Hf2 N1 Pt1 V1 (P4/mmm, #123), neutral missing platinum atom, 30-atom cell / DFT-LDA / DOS within ~0.4 eV of E_F: 0.762 states/eV per atom / total spin moment m_s of the cell: 0.007 Bohr magnetons / max. atomic spin moment m_s: 0.003 Bohr magnetons
La1 Ni1 Rh1 Sb1 Sn1 (P4/nmm, #129), neutral rhodium-on-antimony antisite defect, 30-atom cell / DFT (PBEsol) / DOS within ~0.4 eV of E_F: 0.653 states/eV per atom
S7 Se3 Sn4 Ta1 (P3m1, #156) / r2SCAN-L / DOS within ~0.4 eV of E_F: 0.183 states/eV per atom
C1 Mg1 Ni2 Ru1 (P4/mmm, #123), cobalt-on-ruthenium substitution, 1 in 6 / DFT (PBEsol) (remark: doubtful: the average over energy may be far from the value at the Fermi level itself, and can even change the other way) / DOS within ~0.4 eV of E_F: 0.461 states/eV per atom
F6 K1 Pt1 (R-3m, #166) / DFT-LDA / DOS within ~0.4 eV of E_F: 0.902 states/eV per atom
Co1 Ni2 Si3 (P4/mmm, #123) / rSCAN / DOS within ~0.4 eV of E_F: 0.419 states/eV per atom
Co1 Ti3 (Cmcm, #63), neutral oxygen interstitial, 24-atom cell / HSEsol / DOS within ~0.4 eV of E_F: 0.702 states/eV per atom
Ba2AuS3 (C2/m), Cu substituting for Au, 1 in 5 / DFT (PBEsol) / DOS within ~0.4 eV of E_F: 0.100 states/eV per atom
Cu8 Pt2 Rh1 (C2/m, #12) / HSE06 hybrid DFT / DOS within ~0.4 eV of E_F: 0.265 states/eV per atom
W2Mo2CrC5 (Amm2), B substituting for C (site 4 of 5), 1 in 25 / HSE03 / DOS within ~0.4 eV of E_F: 0.193 states/eV per atom
Au14 Cu1 Mg1 (P4/mmm, #123), silver-on-gold substitution (site 4 of 5), 1 in 28 / r2SCAN+SOC / DOS within ~0.4 eV of E_F: 0.292 states/eV per atom
Co4 Rh1 Ru3 (Pmm2, #25) / BEEF-vdW / DOS within ~0.4 eV of E_F: 1.236 states/eV per atom / spin polarisation of the electronic states near the Fermi level: -9.07 % / max. atomic spin moment m_s: 1.640 Bohr magnetons
Mo3VSe8 (Pmm2), S substituting for Se (site 2 of 4), 12.5% S / GFN1-xTB (tight binding) (remark: doubtful: it relaxed to a cell whose proportions differ from the given one's by over 8%) / DOS within ~0.4 eV of E_F: 0.568 states/eV per atom
Ba2 Ga7 Mg1 (P-4m2, #115) / HSE06 hybrid DFT / DOS within ~0.4 eV of E_F: 0.241 states/eV per atom / Hill-averaged shear modulus G_H: 32.30 GPa / modulus of elasticity (Hill average): 79.17 GPa / second-order elastic constant C11: 78.95 GPa / second-order elastic constant C12: 28.93 GPa / second-order elastic constant C13: 33.97 GPa
C8 Hf3 Ta3 W2 (P2/m, #10) / rev-vdW-DF2 / DOS within ~0.4 eV of E_F: 0.305 states/eV per atom
Co3 Mo1 Si5 (I-4m2, #119), neutral molybdenum-on-silicon antisite defect (site 3 of 3), 36-atom cell / r2SCAN meta-GGA / DOS within ~0.4 eV of E_F: 0.277 states/eV per atom
Ge5 Sn2 (P-1, #2), silicon-on-germanium substitution (site 2 of 5), 1 in 20 / HSE06 hybrid DFT / DOS within ~0.4 eV of E_F: 0.032 states/eV per atom
rock-salt TiC (Fm-3m) / DFT (PBEsol) / DOS within ~0.4 eV of E_F: 0.162 states/eV per atom
Al12 Ga3 Zn1 (P4/mmm, #123), cadmium-on-aluminum substitution (site 3 of 5), 1 in 24 / r2SCAN meta-GGA / DOS within ~0.4 eV of E_F: 0.337 states/eV per atom
Mo3 S2 Te6 Ti1 (P3m1, #156), bismuth-on-tellurium substitution (site 1 of 6), 1 in 24 / r2SCAN+rVV10 / DOS within ~0.4 eV of E_F: 0.276 states/eV per atom
Ag1 In5 Y3 (P31m, #157), neutral hydrogen interstitial, 27-atom cell / r2SCAN+SOC / DOS within ~0.4 eV of E_F: 0.406 states/eV per atom
Cu7 Pt5 (P3m1, #156), gallium-on-platinum substitution (site 2 of 5), 20% Ga / DFT (PBEsol) / DOS within ~0.4 eV of E_F: 0.474 states/eV per atom
MAX-phase V2GaC, mercury-on-gallium substitution, 1 in 8 / r2SCAN+SOC / DOS within ~0.4 eV of E_F: 0.576 states/eV per atom
Ag2Zn8Ga (C2/m) / r2SCAN+D3(BJ)-ATM / DOS within ~0.4 eV of E_F: 0.265 states/eV per atom
Bi3 La7 N2 (I4/mmm, #139), neutral missing bismuth atom (12-fold site), 24-atom cell / HISS / DOS within ~0.4 eV of E_F: 0.686 states/eV per atom
Ir4 Mg3 Zr1 (P4/mmm, #123), neutral missing zirconium atom, 32-atom cell / vdW-DF / DOS within ~0.4 eV of E_F: 0.554 states/eV per atom
Pt8 Ti1 (I4/mmm, #139), lutetium-on-platinum substitution (next to 10 Pt and 2 Ti), 1 in 24 / DFT (PBEsol) / DOS within ~0.4 eV of E_F: 0.713 states/eV per atom
Ir3PtAl4 (P4/mmm) / DFT-LDA / DOS within ~0.4 eV of E_F: 0.207 states/eV per atom
Mg1 Rh1 Ru1 Zr1 (P4mm, #99), lithium-on-magnesium substitution, 1 in 8 / HSE06 hybrid DFT / DOS within ~0.4 eV of E_F: 0.347 states/eV per atom
Ca1 Mg11 Pd1 (C2/m, #12) / r2SCAN meta-GGA / DOS within ~0.4 eV of E_F: 0.441 states/eV per atom
Co1 Ru1 Si2 Y2 (P-4m2, #115), neutral missing ruthenium atom, 24-atom cell / r2SCAN meta-GGA / DOS within ~0.4 eV of E_F: 0.577 states/eV per atom
C1 V3 Zr3 (Fd-3m, #227) / DFT-LDA / DOS within ~0.4 eV of E_F: 1.266 states/eV per atom